Calculated properties

When hexafluoroacetylacetone (enol) adsorbed on a free monolayer of h-BN (non-dissociative adsorption, θ = 0.74 nm⁻²) is calculated with r²SCAN+rVV10, the shortest nonbonded distance from F of the adsorbed species to B of the substrate surface is 3.00 Å.